{"formula": "HgNO3I", "sg": "Pnma", "case": "sheet, 1 layer", "xc": "rVV10", "cleavage energy Ecl [J/m²]": 0.28}